Calculated properties

WC gives VSiGe (P3112, #151) a calculated band gap of 0.00 eV.
r2SCANh gives MgZnHg4Se6 (Cm, #8) a calculated band gap of 0.75 eV.